First-principles data

| Compound | Symmetry | Case | Theory | Result |
|---|---|---|---|---|
| ordered Ge₀.₅Si₀.₅O₂ | I4₁md | - | GLLB-SC | calculated band gap 5.28 eV |
| Pb₂Cs₂Br₃Cl₃ | R3̄m | (0001) plane strained biaxially by -1% | GGA-PBEsol | lattice constant a 8.034 Å; lattice constant c 20.15 Å; density 4.540 g/cm³; mean distance to the nearest neighbour 3.082 Å; shortest distance from Pb to its first shell of neighbours 2.800 Å; longest distance from Pb to its first shell of neighbours 2.929 Å |
| InN | - | [112̄0]–[0001] shear strain: +0.75% | GGA-PBEsol | lowest optical phonon at the zone centre (negative if imaginary) 83.71 cm⁻¹ |
| TiMoCo4 | F-43m | - | LDA | density of states within about 0.2 eV of the Fermi level 1.805 states/eV per atom; largest spin moment on one atom 0.000 μB |